At the DFT-r2SCAN level, CsGaSnTe<sub>4</sub> (space group I222, orthorhombic) shows a density of 4.46 g/cm³, an energy above competing phases of -6 meV/atom and a cohesive energy of 2.87 eV/atom.

According to r2SCAN+rVV10, Na<sub>2</sub>Cu<sub>4</sub>OSe<sub>2</sub> (space group I4/mmm, tetragonal) has a density of 5.42 g/cm³, a cohesive energy of 3.56 eV/atom and a states at Fermi level of 0.16 per eV per atom.

At the r2SCAN+rVV10 level, MgIrO<sub>3</sub> (space group P-1, triclinic) shows a density of 8.42 g/cm³ and a cohesive energy of 5.26 eV/atom.

According to DFT-r2SCAN, ThMoTe<sub>2</sub>O<sub>9</sub> (space group C2/c, monoclinic) has a density of 6.19 g/cm³, an energy above competing phases of -7 meV/atom and a cohesive energy of 5.34 eV/atom.

According to DFT-PBE, Cr3Ir (space group Pm-3n) has a density of 11.36 g/cm³, an energy above competing phases of 41 meV/atom, a cohesive energy of 5.00 eV/atom and a states at Fermi level of 1.24 per eV per atom.

At the DFT-r2SCAN level, MnSnP<sub>2</sub> (space group I-42d, tetragonal) shows a density of 4.17 g/cm³, an energy above competing phases of 63 meV/atom and a cohesive energy of 3.58 eV/atom.

According to r2SCAN+U+rVV10, BaY2NiO5 (space group Immm) has a density of 6.17 g/cm³ and an energy above competing phases of 9 meV/atom.

According to r2SCAN+rVV10, CsAgCdS<sub>2</sub> (space group Cmme, orthorhombic) has a density of 5.02 g/cm³ and a cohesive energy of 3.14 eV/atom.

At the DFT-PBE level, ScGaO3 (space group R3c) shows a density of 4.93 g/cm³, an energy above competing phases of 62 meV/atom and a cohesive energy of 5.85 eV/atom.

At the DFT-r2SCAN level, LaNiAl (space group P-62m, hexagonal) shows a density of 6.20 g/cm³, an energy above competing phases of 35 meV/atom, a cohesive energy of 4.55 eV/atom and a states at Fermi level of 0.78 per eV per atom.

According to DFT-r2SCAN, Mg<sub>3</sub>IrO<sub>6</sub> (space group R3, rhombohedral) has a density of 5.74 g/cm³ and a cohesive energy of 5.00 eV/atom.

According to DFT-PBE, V<sub>2</sub>CrSi (space group P4<sub>2</sub>/mmc, tetragonal) has a density of 6.09 g/cm³, an energy above competing phases of -5 meV/atom, a cohesive energy of 5.33 eV/atom and a states at Fermi level of 0.50 per eV per atom.

According to DFT-r2SCAN, HfBe (space group Pm-3m) has a density of 10.32 g/cm³, a cohesive energy of 5.19 eV/atom and a states at Fermi level of 0.24 per eV per atom.

According to r2SCAN+rVV10, KAsF6 (space group R-3) has a density of 3.59 g/cm³, an energy above competing phases of -254 meV/atom and a cohesive energy of 3.85 eV/atom.

At the DFT-PBE level, Ta<sub>4</sub>WC<sub>4</sub> (space group I4/m, tetragonal) shows a density of 14.72 g/cm³, an energy above competing phases of 21 meV/atom, a cohesive energy of 8.56 eV/atom and a states at Fermi level of 0.25 per eV per atom.

According to r2SCAN+U, Rb4YCr2F12 (space group I41md) has a density of 3.99 g/cm³ and an energy above competing phases of 69 meV/atom.